formula & system & method & remark & ¹¹⁵In isotropic hyperfine coupling constant [MHz] & principal ¹¹⁵In hyperfine coupling constant of least magnitude [MHz] & intermediate-magnitude principal value of the ¹¹⁵In hyperfine tensor [MHz] & ¹¹⁵In HFCC (largest-magnitude principal component) [MHz] \\
\hline
underdense amorphous InGaZnO$_{4}$ of density 5.24 g/cm³ & In atom (neighbours O at 2.06, 2.10, 2.13, 2.16 and 2.33 Å; nearest metal Zn at 2.98 Å; 4.39 Å from the defect) at an O vacancy holding one H (charge 0; as H on metal; the missing O was bonded to 1 In, 1 Ga and 1 Zn; nearest metals Ga at 1.7 Å, Zn at 1.9 Å, Zn at 2.9 Å, In at 3.1 Å and In at 3.6 Å) & LAK on r2SCAN geometries & not checked against measurements; a learned potential made the glass; it may ionize in a larger cell; the isotropic part lacks core polarization & 288 & 283 & 284 & 295 \\